Simulation summary

IGZO (space group #10), Ga-site Os, spin-1/2 centre with charge +2 and pseudo-Cs symmetry, Ga/Zn row-ordered structure; DD-PBE0 on HSE06 geometries; summed spin population Σρ(Ga) 0.00 electrons; summed spin population Σρ(In) 0.01 electrons; summed spin population Σρ(O) 0.31 electrons; summed spin population Σρ(Os) 0.68 electrons; summed spin population Σρ(Zn) 0.01 electrons